| crystal | functional | remark | log10 of the forward rate constant in s⁻¹ (200 °C) | log10 of the forward rate constant in s⁻¹ (300 °C) | log10 of the forward rate constant in s⁻¹ (400 °C) |
|---|---|---|---|---|---|
| the reaction Ta(NH2)Br5* → TaBr5* + NH2* on N-terminated ε-TaN(10-11) | harmonic transition-state theory on optB88-vdW//rev-vdW-DF2 | the same calculation in rev-vdW-DF2 missed its lab check on barriers; the path may rise further; only an estimate, as no saddle converged; a reactant or product has no intact minimum; further bonds break past the saddle | 7.7 | 8.5 | 9.0 |